Task: estimate the r²SCAN shifted to the HSE06 gap + SOC result for Ac2BiH3 (C2/m).
Answer: calculated absorption edge offset above Eg 0.30 eV, direct optical absorption onset E_onset at 10 μm⁻¹ 1.46 eV, α_direct at λ = 589 nm 29 per μm and ideal PCE at 0.5 μm absorber thickness (direct transitions only) 21.1 %

Task: estimate the r²SCAN+rVV10 shifted to the HSE06 gap result for Cs3SbSe4 (Pnma).
Answer: calculated absorption edge offset above Eg 0.18 eV, direct optical absorption onset E_onset at 10 μm⁻¹ 2.86 eV, α_direct at λ = 589 nm 0.00 per μm and ideal PCE at 0.5 μm absorber thickness (direct transitions only) 8.0 %